Simulation summary

We ran PBEsol on La4S4TeSe [C2/m] and found that its mean electronic dielectric constant ε_∞ is 6.113 and its orientationally averaged refractive index in the long-wavelength limit is 2.473.

When Mg2PtO4 [Cmmm] is calculated with SevenNet-l3i5 (machine-learned potential), the polycrystalline shear modulus in the Voigt-Reuss-Hill approximation is 55.52 GPa, the VRH-averaged elastic modulus E is 142.3 GPa, the Poisson's ratio from the Hill-averaged bulk and shear moduli is 0.282, the isotropic aggregate V_P is 5.351 km/s, the aggregate shear-wave velocity V_S is 2.950 km/s and the Θ_D (elastic) is 434.4 K.

We ran r²SCAN+D3(BJ)-ATM on SrGeSeO6 [P312] and found that its calculated smallest valence-to-conduction band gap at the same k-point is 3.719 eV.

When BaRh3Al2 [P6/mmm] (lattice parameters set to BaRh3Sn2 values) is calculated with HSE06, the calculated E_g is 0.0 eV.

When Al2B [P-3m1] is calculated with r²SCAN, the density of states N(E) averaged over approximately E_F ± 0.2 eV is 0.242 states/eV per atom, the direction-averaged Drude plasma frequency is 9.494 eV, the Drude ħω_p (ab-plane component) is 9.725 eV, the c-axis Drude plasma frequency is 9.015 eV, the ⟨ρλ⟩ (orientational average) is 7.438 10⁻¹⁶ Ω m² and the in-plane ρλ product is 7.144 10⁻¹⁶ Ω m².

When CaCu2In [Fm-3m] is calculated with PET-OMAD-S (machine-learned potential), the isotropic aggregate V_P is 3.920 km/s, the aggregate shear-wave velocity V_S is 1.910 km/s and the Θ_D (elastic) is 244.9 K.

When In2Sb2S3Se3 [R3m] (-1% biaxial strain in the (0001) plane) is calculated with r²SCAN+D3(BJ), the volume per atom is 25 Å3/atom.

When Ni2Cl5F3 [Cm] is calculated with HSE06 (remark: not the ground state; doubtful), the calculated E_g is 2.7 eV.

When Cr2MoVN4 [P3m1] (+1.6% (0001) biaxial strain) is calculated with HSEsol+SOC, the volume per atom is 9 Å3/atom.

When Ag5In [P-62m] is calculated with PBEsol, the volume per atom is 17 Å3/atom.

When Ag2ZnSnS4 [I-42m] (+1.5% biaxial strain in the (001) plane, other dimensions held) is calculated with r²SCAN, the calculated smallest valence-to-conduction band gap at the same k-point is 0.617 eV.

We ran PET-OMAD-S (machine-learned potential) on GaAl2B2As5 [Imm2] and found that its compression modulus is 87 GPa.